Computed values

r2SCAN+rVV10 run on XeF2 adsorbed on chlorinated m-HfO2(-111) (2.3 nm⁻² terminal Cl, 6.9 nm⁻² bridging Cl), molecular adsorbate, areal density 0.76 nm⁻² (remark: at best metastable, as a reacted form is lower in r2SCAN+rVV10) finished: smallest interatomic distance between non-bonded adsorbate F and surface Hf atoms = 3.52 Å, largest change in xenon-fluorine bond length on adsorption = 0.021 Å